Simulation summary

WSe2 (P-6m2, no. 187), under an applied pressure of 2 GPa by r²SCAN → conduction-band effective mass 0.51 m_e
AgCdAlTe3 (Cm, no. 8), +0.8% (001) biaxial strain by r²SCAN → conduction-band effective mass 0.12 m_e
Cd5ZnS3Se3 (P3m1, no. 156) by PBEsol → conduction-band effective mass 0.09 m_e
Ti3Pt2NiSi3 (P3m1, no. 156), [11-20] axis strained uniaxially by -1% by r²SCAN (remark: doubtful) → conduction-band effective mass 1.95 m_e
Ag2YGaGeO6 (C2, no. 5) by PBEsol → conduction-band effective mass 0.48 m_e
RbKPb2Bi2 (P3m1, no. 156) by r²SCAN (remark: doubtful) → conduction-band effective mass 0.21 m_e
C4H20Cl6Ir2O6 (P-1), -1.5% uniaxial strain along [100] by rVV10 (remark: doubtful) → conduction-band effective mass 3.42 m_e
InAl5B2N8 (P3m1, no. 156) by r²SCAN → conduction-band effective mass 0.71 m_e
Mg2Nb2O7 (C2/m) by r²SCAN → conduction-band effective mass 1.98 m_e
ZrS2, sheet by MS2 → conduction-band effective mass 0.54 m_e
Rb2SiF6 (Fm-3m) by PBEsol → conduction-band effective mass 0.53 m_e
C3H12AlN (R3m, no. 160), same cell size and shape as C3H12GaN by MVS → conduction-band effective mass 1.50 m_e
C12H10Cl2ZnN2O4 (P-1, no. 2), same cell size and shape as C12H10Cl2HgN2O4 by LDA (remark: doubtful) → conduction-band effective mass 5.49 m_e
BeMgGe2P4 (I-4, no. 82) by r²SCAN (remark: doubtful) → conduction-band effective mass 0.51 m_e
AgHg2GaTe4 (I-42m) by HSE06 → conduction-band effective mass 0.04 m_e
MgGeO3 (P2_1/m, no. 11), [010] axis strained uniaxially by +1.5% by r²SCAN+D3(BJ) → conduction-band effective mass 0.38 m_e
C8H6N2O2Se4 (P-1, no. 2), under an applied pressure of 1.5 GPa by r²SCAN+D3(BJ) (remark: doubtful) → conduction-band effective mass 0.50 m_e
Hf3S5Se (Cm) by HSE06+D3 (remark: doubtful) → conduction-band effective mass 0.57 m_e
C6Al2Cl10N2S4 (P-1, no. 2), under an applied pressure of 0.5 GPa by r²SCAN+D4 (remark: doubtful) → conduction-band effective mass 1.96 m_e
SiC (P3m1, no. 156), +2% (11-20) biaxial strain by PBEsol → conduction-band effective mass 0.35 m_e; vs measured: unstrained SiC (alpha, wurtzite, P63mc): electron mass 0.6 m_e (300 K)
Mg3Pb4S3Se4 (R3m) by AM05 → conduction-band effective mass 0.30 m_e
Sc2VPO8 (I-4m2), at 1.5 GPa by r²SCAN → conduction-band effective mass 1.61 m_e
Sr6AsP2At3 (C2/c, no. 15) by PBEsol (remark: doubtful) → conduction-band effective mass 0.42 m_e
BaMgSbH (P4/nmm, no. 129) by r²SCAN → conduction-band effective mass 0.45 m_e
C14H8S2 (P2_1/c, no. 14) by MGGAC → conduction-band effective mass 2.02 m_e
Ag2UF8 (I4/mmm, no. 139) by LAK (remark: doubtful) → conduction-band effective mass 4.83 m_e
C3H9ISn (P21/m) by rVV10 → conduction-band effective mass 0.75 m_e
C2H6Cd (P2_1/c, no. 14) by r²SCAN+D3(BJ) → conduction-band effective mass 0.76 m_e
GeF4 (C2/c, no. 15) by rVV10 → conduction-band effective mass 0.71 m_e
Pb5S2Se2Te (C2/m) by HSE06 (remark: doubtful) → conduction-band effective mass 0.15 m_e
C12H32N2S9 (C2, no. 5) by optB88-vdW (remark: doubtful) → conduction-band effective mass 6.29 m_e
C2H6Cl5SeTa (Cmc2_1, no. 36) by rVV10 (remark: doubtful) → conduction-band effective mass 4.30 m_e